DFT results

r2SCAN meta-GGA gives tetragonal InZn<sub>2</sub>Au<sub>2</sub> (I4/mmm) an absorption of a small sphere in water (400 to 700 nm) of 11 μm²/μm³ and an absorption of a small sphere in water (700 to 1350 nm) of 2.7 μm²/μm³.
r2SCAN meta-GGA predicts that orthorhombic Ga<sub>5</sub>Ru<sub>2</sub>Sr (Immm) has an absorption of a small sphere in water (400 to 700 nm) of 22 μm²/μm³ and an absorption of a small sphere in water (700 to 1350 nm) of 5.8 μm²/μm³.